Ga₄Al₂As₅Sb [P3m1, No. 156] was studied in PBE0, where its theoretical band gap Eg equals 1.43 eV.
Ca2AuSi [Fm-3m] was studied in GGA-PBEsol, where its E_f equals -0.55 eV per atom.
Within PBEsol+D3(BJ), ordered In₀.₅Al₀.₅N [P3m1, No. 156] ([0001] axis strained uniaxially by +1.5%) is found to have an effective mass of electrons of 0.13 mₑ.
AgCd₂InS₄ [I4̄2m, No. 121] was studied in evGW0@PBEsol, where its theoretical band gap Eg equals 1.57 eV.